First-principles data

[transition-state theory on r2SCAN+rVV10 (no better than guessing on published processes)] adsorbate-free TiN(100) paired with non-crystalline SiO2 bearing 4.1 OH per square nanometre, initial uptake of MoCl5 after the inhibitor 3-hexyne (100 Pa; a layer with a one-molecule gap in each cell wherever it stays), precursor partial pressure 10 Pa (remark: this method missed its lab check on sticking probabilities; first steps on ideal surfaces, not a film's selectivity; one patch of a glass that a learned potential made; the slab has a lower form; this approach missed its lab check on selectivity; uptake on SiO2 may be too low; uptake on TiN(100) is rough): base-10 logarithm of the TiN(100)-to-SiO2 uptake rate ratio at 250 °C = 1.0, base-10 logarithm of the TiN(100)-to-SiO2 uptake rate ratio at 400 °C = 1.8, base-10 logarithm of the TiN(100)-to-SiO2 uptake rate ratio at 550 °C = 2.2